Q: What does DD-PBE0 give for Ba2LaSbO6 [R-3]?
A: The calculated VBM–CBM gap is 6.55 eV.

Q: What does r2SCAN meta-GGA give for Ni2PtMn [P4/mmm] (in the Ni2PtPd lattice)?
A: The magnetic moment per atom is 1.41 μB per atom.